MoO2I2* + Al* → MoO2I* + AlI* on Mo(321) (5.4 Al/nm² precoverage), supercell area of 1.11 nm²
functional: optB88-vdW//rev-vdW-DF2
remark: the same calculation in rev-vdW-DF2 missed its lab check on clean surfaces' barriers
transition-state energy relative to that on the clean surface, both referenced to the gas phase: 1.50 eV

decomposition of SiH3Cl* to SiH2Cl* + H* over silicon-terminated tetragonal MoSi2(112) with preadsorbed fluorine (14.5 atoms/nm²), supercell area of 1.24 nm²
functional: r2SCAN+rVV10//rev-vdW-DF2
remark: the same calculation in rev-vdW-DF2 missed its lab check on clean surfaces' barriers; the layer has a lower arrangement that the search missed; the surface itself rearranges; the layer rearranges into a higher form than its reference, and a lower one may exist; may include a further rebuilding of the surface; it binds differently on the clean surface
transition-state energy relative to that on the clean surface, both referenced to the gas phase: 0.91 eV

the reaction Ru(dmbd)(CO)3* → Ru(dmbd)(CO)2* + CO* on Ru(0001) precovered with 3.8 NH per nm², 1.59 nm² cell, dmbd: 2,3-dimethylbutadiene
functional: r2SCAN+rVV10//rev-vdW-DF2
remark: the same calculation in rev-vdW-DF2 missed its lab check on clean surfaces' barriers; it binds differently on the clean surface
transition-state energy relative to that on the clean surface, both referenced to the gas phase: 0.79 eV

splitting of surface-bound HCl into chlorine and hydrogen adatoms on the (111) face of rhodium already carrying 7.9 CO per square nanometer, supercell area of 1.01 nm²
functional: optB88-vdW//rev-vdW-DF2
remark: the same calculation in rev-vdW-DF2 missed its lab check on clean surfaces' barriers; the clean surface's value is doubtful
transition-state energy relative to that on the clean surface, both referenced to the gas phase: 0.21 eV

reaction Al(CH3)3* → Al(CH3)2* + CH3* on Al/Ni-terminated NiAl(110) precovered with 7.5 Cl per nm², supercell area of 0.94 nm²
functional: optB88-vdW//rev-vdW-DF2
remark: the same calculation in rev-vdW-DF2 missed its lab check on clean surfaces' barriers; it binds differently on the clean surface
transition-state energy relative to that on the clean surface, both referenced to the gas phase: 0.77 eV

reaction Ir(EtCp)(chd)* → Ir(cyclo[C(CHCH3)CHCHCHCH])(chd)* + H* on Ir(111) precovered with 5.0 O per nm², 1.61 nm² cell, chd: 1,3-cyclohexadiene
functional: RPBE//rev-vdW-DF2
transition-state energy relative to that on the clean surface, both referenced to the gas phase: 0.04 eV